| compound | space group | theory | remark | mean atomic volume [Å³/atom] |
|---|---|---|---|---|
| Al2 Ga3 P2 Sb3 | No. 160 | hybrid DFT (HSE06) | - | 25.3 |
| ordered SrS₀.₅Te₀.₅ | No. 123 | vdW-DF3-opt1 | - | 31.8 |
| Ga1 O4 Rb2 Sc1 | No. 10 | r2SCAN+D3(BJ) | - | 13.7 |
| Fe2 Ge1 Si1 Y1 | No. 107 | hybrid DFT (HSE06) | doubtful: the run may have ended in a false, metastable or unconverged electronic or spin state | 15.7 |